Q: What does PBEsol give for zinc at the aluminum position (6-fold site) in Cu2Al3 [P-3m1] (1 out of 18)?
A: The density of states within about 0.4 eV of the Fermi energy is 0.262 states/eV per atom.

Q: What does PET-OMat-S (machine-learned potential) give for niobium at the ruthenium position in Ru2B3 [P63/mmc] (1 out of 16)?
A: The ΔE_sub is 0.6 eV.

Task: estimate the HSE06 result for a (010) slab of CdHgSe2 [Cm] (4.3 Å thick).
Answer: calculated lowest direct bandgap 2.251 eV

Q: What does r2SCAN+rVV10 give for rhodium at the indium position in orthorhombic LaInO3 [Pnma] (1 out of 8)?
A: The calculated max. energy gap near EF is 2.433 eV and the calculated electronic gap between occupied and empty levels is 2.433 eV.

Q: What does r²SCAN give for a neutral arsenic vacancy in NiZnAs [F-43m] (24-atom supercell, elemental reference states)?
A: The defect formation enthalpy ΔHf is 2.5 eV.

Q: What does PBEsol give for V3Cr3Pd2 [R32]?
A: The E_f is 0.0 eV atom⁻¹.

Q: What does r²SCAN give for Zr2Pt2GaBi [I-42d]?
A: The a-axis lattice constant is 6.359 Å and the c-axis lattice parameter is 12.67 Å.

Task: estimate the HSE06 result for a (11-20) slab of Ru2CoCu [P-6m2] (3.9 Å thick).
Answer: magnetization M 1.2 Bohr magnetons per atom